Simulation summary

Q: What does PBE give for ordered Si0.5Sn0.5 (P6_3mc)?
A: The isotropic shear modulus μ (Hill approximation) is 37.21 GPa, the VRH Young's modulus is 91.27 GPa, the C11 is 110.7 GPa, the C12 is 32.61 GPa, the C13 is 21.85 GPa and the C33 is 126.7 GPa.

Task: estimate the PBEsol result for SnGeSeTe (Amm2).
Answer: cell parameter a 5.920 Å, lattice parameter b 5.945 Å, lattice constant c 17.88 Å, ρ_calc 6.302 g cm⁻³, average nearest-neighbor distance ⟨dNN⟩ 2.806 Å and shortest bond length from Se to its first coordination sphere 2.625 Å

Q: What does PBEsol+D3(BJ) give for Ga3Se2S (Cm)?
A: The hole conductivity effective mass (directional harmonic mean) is 0.251 m_0.

Task: estimate the MACE-MPA-0 (machine-learned potential) result for TaWReAsP2 (Cm).
Answer: ΔHf -0.33 eV per atom